When [WO2(OH)2(H2O)2](aq) + C6H8O7 ⇌ [WO(C6H6O7)(OH)2](aq) + 3 H2O (ligand, in any protonation state: citrate) is calculated with ωB97M-V/SMD//B3LYP-D4 with 12 explicit outer waters (remark: not checked against measurements, and ωB97M-V/SMD's mean absolute error on binding constants is 1.8 log units), the log K at 25 °C is 4.4 and the standard Gibbs free energy of reaction at 25 °C is -25.1 kJ/mol.
We ran ωB97M-V/C-PCM//B3LYP-D4 with no outer waters on the reaction of [SnF(OH)3(H2O)2] with HF in water to give [SnF2(OH)2(H2O)2] and H2O (remark: not checked against measurements, and ωB97M-V/SMD's mean absolute error on binding constants is 8.1 log units) and found that its log K at 25 °C is 6.3.
When the aqueous-phase association [Ge(OH)4] + C2H5NO2 ⇌ [Ge(C2H4NO2)(OH)3(H2O)] (ligand, in any protonation state: glycinate) is calculated with PBE0-D3(BJ)/SMD//B3LYP-D4 with no outer waters (remark: not checked against measurements, and ωB97M-V/SMD's mean absolute error on binding constants is 8.1 log units), the log K at 25 °C is -3.3.
When Hf(OH)4(H2O)2(aq) + H⁺ + HSO3⁻ = Hf(SO3)(OH)2(H2O)3(aq) + H2O (ligand, in any protonation state: sulfite) is calculated with DLPNO-CCSD(T)/CBS//B3LYP-D4 plus ωB97M-V/SMD solvation with no outer waters and a literature proton hydration energy (remark: not checked against measurements, and ωB97M-V/SMD's mean absolute error on binding constants is 8.1 log units), the log K at 25 °C is 11.4.
When the aqueous equilibrium [ZrF3(OH)(H2O)4] + HF ⇌ [ZrF4(H2O)4] + H2O is calculated with DLPNO-CCSD(T)/CBS//B3LYP-D4 plus ωB97M-V/SMD solvation with no outer waters (remark: not checked against measurements, and ωB97M-V/SMD's mean absolute error on binding constants is 8.1 log units), the log K at 25 °C is 10.2.
We ran ωB97M-V/SMD//B3LYP-D4 with 12 explicit outer waters on [Ti(OH)4(H2O)2](aq) + NH3 ⇌ [Ti(NH3)(OH)4](aq) + 2 H2O (remark: not checked against measurements, and ωB97M-V/SMD's mean absolute error on binding constants is 1.8 log units) and found that its log K at 25 °C is 3.4 and its standard Gibbs free energy of reaction at 25 °C is -19.6 kJ/mol.
When the exchange reaction H3PO4 + [Sb(OH)4]⁻ ⇌ H2O + [Sb(HPO4)(OH)2(H2O)]⁻ in aq. solution (ligand, in any protonation state: phosphate) is calculated with r2SCAN-D4/SMD//B3LYP-D4 with no outer waters (remark: not checked against measurements, and ωB97M-V/SMD's mean absolute error on binding constants is 8.1 log units), the log K at 25 °C is 14.0.
We ran LC-ωPBE-D3(BJ)/SMD//B3LYP-D4 with no outer waters on the reaction [Hf(OH)2(H2O)6]²⁺ + C6H6O2 ⇌ [Hf(C6H5O2)(OH)(H2O)5]²⁺ + 2 H2O in aqueous solution (ligand, in any protonation state: catecholate) (remark: not checked against measurements, and ωB97M-V/SMD's mean absolute error on binding constants is 8.1 log units) and found that its log K at 25 °C is 4.0.
We ran ωB97M-V/C-PCM//B3LYP-D4 with no outer waters on the aqueous-phase association [Ge(OH)4] + C2H2O4 ⇌ [Ge(C2O4)(OH)2(H2O)2] (ligand, in any protonation state: oxalate) (remark: not checked against measurements, and ωB97M-V/SMD's mean absolute error on binding constants is 8.1 log units) and found that its log K at 25 °C is -3.7.
When [Ti(OH)4(H2O)2](aq) + C2H8O7P2 ⇌ [TiO(C2H6O7P2)(H2O)3](aq) + 2 H2O (ligand, in any protonation state: 1-hydroxyethane-1,1-diphosphonate) is calculated with LC-ωPBE-D3(BJ)/SMD//B3LYP-D4 with no outer waters (remark: not checked against measurements, and ωB97M-V/SMD's mean absolute error on binding constants is 8.1 log units), the log K at 25 °C is 21.0.
When the reaction of [NbO(OH)3(H2O)2] with H2O2 in water to give [NbO(O2)(OH)(H2O)3] and H2O (ligand, in any protonation state: peroxide) is calculated with ωB97M-V/SMD//B3LYP-D4 with 12 explicit outer waters (remark: not checked against measurements, and ωB97M-V/SMD's mean absolute error on binding constants is 1.8 log units), the log K at 25 °C is 7.1 and the standard Gibbs free energy of reaction at 25 °C is -40.8 kJ/mol.
We ran ωB97M-V/SMD//B3LYP-D4 with 12 explicit outer waters on the aqueous equilibrium [MoOF(OH)2(H2O)2] + HF ⇌ [MoOF2(OH)(H2O)2] + H2O (remark: not checked against measurements, and ωB97M-V/SMD's mean absolute error on binding constants is 1.8 log units) and found that its log K at 25 °C is 3.3 and its standard Gibbs free energy of reaction at 25 °C is -18.8 kJ/mol.
We ran ωB97M-V/SMD//B3LYP-D4 with 12 explicit outer waters on the aqueous conversion of [MoO2(PO4)(OH)(H2O)]²⁻ to [MoO2(HPO4)(H2PO4)(OH)(H2O)]²⁻ by uptake of one neutral H3PO4 molecule (ligand, in any protonation state: phosphate) (remark: not checked against measurements, and ωB97M-V/SMD's mean absolute error on binding constants is 1.8 log units) and found that its log K at 25 °C is 4.4 and its standard Gibbs free energy of reaction at 25 °C is -25.0 kJ/mol.
We ran DLPNO-CCSD(T)/CBS//B3LYP-D4 plus ωB97M-V/SMD solvation with no outer waters on [TaO(OH)3(H2O)2](aq) + C5H8O2 ⇌ [Ta(C5H7O2)(OH)4](aq) + 2 H2O (ligand, in any protonation state: acetylacetonate) (remark: not checked against measurements, and ωB97M-V/SMD's mean absolute error on binding constants is 8.1 log units) and found that its log K at 25 °C is 2.8.
When [WO2(OH)2(H2O)2](aq) + C6H6O3 ⇌ [WO2(C6H5O3)(OH)(H2O)](aq) + 2 H2O (ligand, in any protonation state: maltolate) is calculated with ωB97M-V/SMD//B3LYP-D4 with 12 explicit outer waters (remark: not checked against measurements, and ωB97M-V/SMD's mean absolute error on binding constants is 1.8 log units), the log K at 25 °C is 7.1 and the standard Gibbs free energy of reaction at 25 °C is -40.7 kJ/mol.
We ran ωB97M-V/SMD//B3LYP-D4 with no outer waters on the aqueous equilibrium [B(OH)3] + H4SiO4 ⇌ [B(H3SiO4)(OH)2] + H2O (ligand, in any protonation state: silicate) (remark: not checked against measurements, and ωB97M-V/SMD's mean absolute error on binding constants is 8.1 log units) and found that its log K at 25 °C is -1.6 and its standard Gibbs free energy of reaction at 25 °C is 8.9 kJ/mol.
When the complexation equilibrium [Hf(OH)4(H2O)2] + H⁺ + Cl⁻ ⇌ [HfCl(OH)3(H2O)2] + H2O in aqueous medium is calculated with PBE0-D3(BJ)/SMD//B3LYP-D4 with no outer waters and a literature proton hydration energy (remark: not checked against measurements, and ωB97M-V/SMD's mean absolute error on binding constants is 8.1 log units), the log K at 25 °C is 12.5.
We ran ωB97M-V/SMD//B3LYP-D4 with 12 explicit outer waters on the aqueous-phase ligand substitution step [SnCl2(OH)4]²⁻ + H⁺ + Cl⁻ ⇄ [SnCl3(OH)3]²⁻ + H2O (remark: not checked against measurements, and ωB97M-V/SMD's mean absolute error on binding constants is 1.8 log units) and found that its log K at 25 °C is 3.8 and its standard Gibbs free energy of reaction at 25 °C is -21.7 kJ/mol.
We ran ωB97M-V/C-PCM//B3LYP-D4 with no outer waters on the exchange reaction H4SiO4 + [AsO2(OH)2]⁻ ⇌ H2O + [AsO2(H3SiO4)(OH)]⁻ in aq. solution (ligand, in any protonation state: silicate) (remark: not checked against measurements, and ωB97M-V/SMD's mean absolute error on binding constants is 8.1 log units) and found that its log K at 25 °C is 0.8.
When the aqueous equilibrium [Sb(OH)4]⁻ + C2H2O4 ⇌ [Sb(C2O4)(OH)2]⁻ + 2 H2O (ligand, in any protonation state: oxalate) is calculated with DLPNO-CCSD(T)/CBS//B3LYP-D4 plus ωB97M-V/SMD solvation with no outer waters (remark: not checked against measurements, and ωB97M-V/SMD's mean absolute error on binding constants is 8.1 log units), the log K at 25 °C is 19.9.
When the aqueous equilibrium [SbCl(OH)5]⁻ + Cl⁻ + H⁺ ⇌ [SbCl2(OH)4]⁻ + H2O is calculated with ωB97M-V/SMD//B3LYP-D4 with no outer waters and a literature proton hydration energy (remark: not checked against measurements, and ωB97M-V/SMD's mean absolute error on binding constants is 8.1 log units), the log K at 25 °C is 4.8 and the standard Gibbs free energy of reaction at 25 °C is -27.4 kJ/mol.
When the reaction of [Sn(OH)4(H2O)2] with H2O2 in water to give [Sn(HO2)(OH)3(H2O)2] and H2O (ligand, in any protonation state: peroxide) is calculated with ωB97M-V/SMD//B3LYP-D4 with 12 explicit outer waters plus a DLPNO-CCSD(T) correction found without them (remark: not checked against measurements, and ωB97M-V/SMD's mean absolute error on binding constants is 1.8 log units), the log K at 25 °C is -0.1.
When the aqueous equilibrium [Ti(OH)4(H2O)2] + C2H6O2 ⇌ [Ti(C2H5O2)(OH)3] + 3 H2O (ligand, in any protonation state: ethylene glycol) is calculated with PBE0-D3(BJ)/SMD//B3LYP-D4 with no outer waters (remark: not checked against measurements, and ωB97M-V/SMD's mean absolute error on binding constants is 8.1 log units), the log K at 25 °C is 6.0.
When the aqueous equilibrium [WO2F(OH)2(H2O)]⁻ + HF ⇌ [WO2F2(OH)(H2O)]⁻ + H2O is calculated with r2SCAN-D4/SMD//B3LYP-D4 with no outer waters (remark: not checked against measurements, and ωB97M-V/SMD's mean absolute error on binding constants is 8.1 log units), the log K at 25 °C is 8.6.